Simulation summary

1. Zn2SnO4 (P4122) with a 6.25% Ce fraction on the Sn sublattice (7.7×10²⁰ cm⁻³), periodic charge-neutral doping, pristine r2SCAN lattice constants, SOC not included: TASK on r2SCAN geometries (remark: not checked against measurements) theoretical mean energy of the second-lowest Ce f level in the gap (above the valence band edge) 2.73 eV, theoretical bottom of the second-lowest Ce f level in the gap (above the valence band edge) 2.71 eV, theoretical top of the second-lowest Ce f level in the gap (above the valence band edge) 2.74 eV, filling of the second-lowest Ce f level in the gap 0.0 %, share on Ce of the second-lowest Ce f level in the gap 97 %